Computed values

| formula | system | theory | remark | result |
|---|---|---|---|---|
| α-quartz silicon(IV) oxide | F–F complex (F(O)–F(i)), defect charge -1, electron spin 1/2, point symmetry ~C1 | r2SCAN on HSE06 geometries | this charge is never the stable one | net spin on all the F atoms 0.16 electrons; net spin on all the O atoms 0.22 electrons; net spin on all the Si atoms 0.62 electrons |
| a-InGaZnO4 (low density, 5.24 g/cc) | O atom (bonded to 3 In and 1 Ga at 1.86 to 2.36 Å), defect-free, melt-quenched sample 5 | LAK on r2SCAN geometries | such values missed their lab check; a learned potential made the glass | quadrupole coupling C_Q of ¹⁷O 2.16 MHz |